With ωB97M-V//ωB97X-D3(BJ), we obtain for the reaction Al(AsH₃)(g) + e⁻ → Al⁻(g) + AsH₃(g) (remark: not checked against measurements) a thermochemical threshold energy at 0 K of -0.17 eV.
Calculations on Ge substituting for Si at an intrinsic stacking fault (ISF) on (111) in silicon in Fd3̄m (charge 0) with r²SCAN (VASP) yield a relaxation volume (far from the fault) of 2.1 Å³.
Calculations on Ir(CH2CHCHCH2)Cp adsorbed on Ir(211) with detailed balance with unit sticking on rev-vdW-DF2 (remark: this method missed its lab check on binding energies) yield a log10 of the desorption rate constant in s⁻¹ (200 °C) of -28.8, a log10 of the desorption rate constant in s⁻¹ (300 °C) of -20.5 and a log10 of the desorption rate constant in s⁻¹ (400 °C) of -14.6.
With r²SCAN, we obtain for an In atom (bonded to 6 O; 3.95 Å from the defect) at an O vacancy holding one H (charge -1; as H on metal; the missing O was bonded to 1 In and 2 Ga; nearest metals Ga at 1.8 Å, In at 2.0 Å, Ga at 2.7 Å, Ga at 3.0 Å and Ga at 3.5 Å) in amorphous In-Ga oxide (In:Ga = 3:1) (remark: not checked against measurements; a learned potential made the glass; it may ionize in a larger cell; metals trap two of the electrons, and in HSE06 such forms are almost never as stable as charge +1; without the cell's charged background, about 0.2 eV higher per unit of positive charge; with the core hole its sign may differ) an initial-state In 1s binding-energy shift (relative to its element's mean in the defect-free film) of 0.12 eV and an initial-state In 1s binding-energy shift (relative to the same atom without the defect) of 0.03 eV.
Calculations on the band of the twist of CH2 bonded to C and Si (mixed with the rock of CH3 bonded to C; the lower in wavenumber of 2 such; one mode per cell) at the reacting site after the step O-H* + Si(nPr)(OMe)3 → O-Si(nPr)(OMe)2* + MeOH on amorphous SiO₂ surface carrying 4.1 × 10¹⁴ OH/cm² (1.5 nm² cell) with rev-vdW-DF2 (remark: not checked against measurements; one small patch, and a learned potential made the glass; the product may have lower forms) yield an infrared intensity (per cell, field normal to the surface) of 1.3 km/mol.
Calculations on gaseous MnF2 (name: manganese difluoride) with ωB97M-V//ωB97X-D3(BJ) yield a Mn 3d share of the orbital emptied by vertical ionization of 51 %, a Mn 4s share of the orbital emptied by vertical ionization of 27 %, a F 2p share of the orbital emptied by vertical ionization of 20 % and a root-mean-square radius of the orbital emptied by vertical ionization of 1.3 Å.
Calculations on the dissociation of adsorbed H₂ into 2 H adatoms on Mo(110) at a Cp coverage of 2.3 nm⁻² (1.75 nm² cell) with r²SCAN+rVV10//rev-vdW-DF2 (remark: the same calculation in rev-vdW-DF2 missed its lab check on clean surfaces' barriers; the clean surface's value is doubtful; the clean surface's cell may differ in width) yield an energy of the transition state less that on the clean surface, both relative to the gas of -0.07 eV.
With r²SCAN, we obtain for amorphous indium gallium oxide (In:Ga = 2:1 in atomic ratio) with interstitial oxygen (remark: a learned potential made the glass; not checked against measurements, and a related check on crystals missed) a standard deviation over sites of the transition level (0/-2) of 0.19 eV and a standard deviation over sites of the transition level above valence band (0/-2) of 0.20 eV.
Calculations on MoCl₅ adsorbed on 4H-SiC(0001) with monolayer OH termination of the top Si atoms (coverage 1.02 per nm², intact) with r²SCAN+rVV10 (remark: the gap nearly closes, so it's sensitive to the cell and method; an idealized termination) yield a deformation energy of the surface of 0.01 eV, a deformation energy of the adsorbate of 0.05 eV, an interaction energy of the deformed adsorbate and surface of -0.56 eV, a nonlocal dispersion term of the adsorption energy of -0.40 eV, a zero-point energy change on adsorption of 0.02 eV and a highest harmonic wavenumber of the adsorbate of 467 cm-1.
With rev-vdW-DF2, we obtain for decomposition of adsorbed Ru(C₂H₅)F₄ to adsorbed RuF₄ and adsorbed C₂H₅ on the Ru(0001) surface (remark: the saddle has no imaginary mode on a rigid slab; further bonds break past the saddle) a Ru-C distance in the transition state (breaking bond) of 2.94 Å, a net Bader charge on the adsorbate in the transition state of -1.37 e and a zero-point correction to the forward barrier of -0.03 eV.
With r²SCAN, we obtain for a Ga atom (bonded to 5 O; to 4 O without the defect; 3.79 Å from the defect) at an O vacancy holding one H (charge -1; as H on metal; the missing O was bonded to 1 In and 2 Ga; nearest metals In at 1.5 Å, Ga at 1.7 Å, Ga at 2.7 Å, Ga at 3.5 Å and In at 3.7 Å) in a-InGaO (In:Ga = 1:1) (remark: such values missed their lab check; a learned potential made the glass; metals trap two of the electrons, and in HSE06 such forms are almost never as stable as charge +1) a quadrupole coupling C_Q of ⁷¹Ga of -10.0 MHz and a field-gradient asymmetry η of 0.19.
With RPBE, we obtain for a 3-atom Ru cluster on bare NiSi(010), in the setting Pnma, whose b is the shortest axis (lowest form found, including any reaction with the surface) (remark: the same calculation in r2SCAN+rVV10 missed its lab check; may include a change of the surface itself; it reacts with the surface, and a lower structure may well be missing; the thin slab distorts; the surface is metastable, as it has a lower form) a binding energy per atom against isolated adatoms (positive if bound) of 0.02 eV, an energy per atom relative to the bulk metal of -0.38 eV and a binding energy per atom against free atoms (positive if bound) of 6.36 eV.
With RPBE on r²SCAN+rVV10 geometries, we obtain for single Ga adatom on a free-standing h-BN monolayer containing a single N vacancy (remark: the same calculation in r2SCAN+rVV10 missed its lab check) a binding energy (at its deepest site, against the free atom, positive if bound) of 1.51 eV, an energy relative to the free atom (at the transition state for passing through) of 1.99 eV, an energy relative to an adatom on the pristine sheet (at its deepest site) of -1.58 eV and an energy relative to an adatom on the pristine sheet (at the transition state for passing through) of 1.92 eV.
With rev-vdW-DF2, we obtain for the surface step TiF₄* + AlCl₂* → AlCl₂F* + TiF₃* on the aluminum-terminated (110) face of Al₃Ti (remark: this method missed its lab check) an activation barrier from the separately adsorbed reactants of 0.59 eV.
Calculations on a Ga atom (neighbours O at 1.89, 1.90, 1.93 and 1.94 Å; H at 1.76 Å; nearest metal Zn at 2.81 Å; 1.76 Å from the defect) at interstitial H (charge -1; as H on metal; nearest metals Ga at 1.8 Å, In at 2.0 Å, Ga at 2.9 Å, In at 2.9 Å and In at 3.0 Å) in a-InGaZnO₄ with HSE06 on r²SCAN geometries (remark: such values missed their lab check; a learned potential made the glass; usually not the lowest form at this charge) yield a quadrupole coupling C_Q of ⁷¹Ga of 18.0 MHz and a field-gradient asymmetry η of 0.58.
With scalar-relativistic LDA, we obtain for an isolated neutral S–V atom pair (lowest electronic state found, relative to the separate atoms) (remark: not checked against measurements) an interaction energy (1.1 Å apart) of 38.46 eV, an interaction energy (1.2 Å apart) of 23.43 eV, an interaction energy (1.3 Å apart) of 13.19 eV, an interaction energy (1.4 Å apart) of 6.015 eV, an interaction energy (1.5 Å apart) of 1.178 eV and an interaction energy (1.6 Å apart) of -2.005 eV.
With ωB97M-V/SMD//B3LYP-D4 with 12 explicit outer waters and a learned potential's vibrations, we obtain for the aqueous conversion of [Zr(C2H4NO2)2(OH)2(H2O)2] (dodecahedral, singlet, ligand bound by 2 amine N and 2 carboxyl O) to [Zr(C2H4NO2)(C2H5NO2)(OH)3] (octahedral, singlet, ligand bound by 1 amine N and 2 carboxyl O, protonated at amine N) (balanced by liquid water; ligand, in any protonation state: glycinate) (remark: not checked against measurements; unsure by about 10 kJ/mol) a standard Gibbs energy change at 25 °C of 13.0 kJ/mol.
With HSE06-D3(BJ)//r²SCAN+rVV10 with a ωB97M-V cluster correction, we obtain for the etch step (*Ge)2(*GeH)GeH + H2O(g) → (*Ge)2(*GeH)Ge(OH) + H2(g) (H2O replacing H) on H-Ge(100) surface (2×1, 1 H on each dimer atom) (1.28 nm² cell) (remark: not checked against measurements) an adsorption energy before reaction (negative if bound) of -0.23 eV, a reaction energy (from the separated reactants to the separated products) of 0.08 eV, a reaction energy (from the separated reactants to the adsorbed products, before desorption) of 0.01 eV and a desorption energy of the gaseous product of 0.07 eV.
Calculations on the reaction CH3CH(CH3)OH* → CH3CH(CH2)OH* + H* on W(110) with harmonic transition-state theory on r²SCAN+rVV10//rev-vdW-DF2 (remark: the same calculation in rev-vdW-DF2 missed its lab check on barriers) yield a log10 of the forward rate constant in s⁻¹ (200 °C) of 6.4, a log10 of the forward rate constant in s⁻¹ (300 °C) of 7.4, a log10 of the forward rate constant in s⁻¹ (400 °C) of 8.1, a log10 of the backward rate constant in s⁻¹ (300 °C, per site at unit coverages) of 0.6 and a log10 of the reaction probability per collision from the gas (300 °C) of 0.0.
Calculations on gaseous SnH(OMe) (name: hydrido(methoxo)tin) with ωB97M-V//ωB97X-D3(BJ) yield a change in the cation's energy on relaxing from the neutral's geometry of -0.47 eV and a change in the anion's energy on relaxing from the neutral's geometry of -0.13 eV.
Calculations on Ti on Al's site at the 1/2⟨110⟩ edge dislocation in Al in Fm-3m (Burgers vector 1/2⟨110⟩, line along ⟨112⟩, glide plane (111), one defect per 9.8 Å of line) with PBEsol yield a distance from Ti to its nearest atom (at the core) of 2.68 Å, a Löwdin charge of Ti (at the core) of 0.47 e, a distance of its best site from the core's centre of 1.2 Å and an excess Voronoi volume of its best site in the clean core of -1.4 %.
With HSE06, we obtain for gallium replacing germanium in argutite (germania) (in its lowest form at each charge) (remark: the supercell may bias an open shell's anisotropy; not checked against measurements) a change in formation energy at a hydrostatic volume change of -1.5% (charge 0) of 93 meV, a change in formation energy at a hydrostatic volume change of +1.5% (charge 0) of -92 meV, a change in formation energy at -2% biaxial strain in the (001) plane (charge 0) of 154 meV, a change in formation energy at +2% biaxial strain in the (001) plane (charge 0) of -137 meV, a change in formation energy at -1% strain under uniaxial stress along [100] (charge 0) of 19 meV and a change in formation energy at +1% strain under uniaxial stress along [100] (charge 0) of -21 meV.
Calculations on a free-standing 1.83 nm thick (100) film of Nb in Im-3m (11 atomic layers) with PBEsol on rescaled r²SCAN geometries yield a density of states at the Fermi level of 1.12 states/(eV atom).
With r²SCAN, we obtain for an O atom (bonded to 3 Ga; 2.40 Å from the defect) at interstitial H (charge -1; as a hydroxyl; nearest metals Ga at 2.4 Å, Ga at 2.4 Å, Ga at 2.5 Å, Ga at 2.8 Å and Ga at 3.2 Å) in a-Ga₂O₃ (remark: not checked against measurements; a learned potential made the glass; metals trap two of the electrons, and in HSE06 such forms are almost never as stable as charge +1; includes a lasting rearrangement of the glass; without the cell's charged background, about 0.2 eV higher per unit of positive charge; with the core hole its sign may differ) an initial-state O 1s binding-energy shift (relative to its element's mean in the defect-free film) of -0.08 eV and an initial-state O 1s binding-energy shift (relative to the same atom without the defect) of -0.28 eV.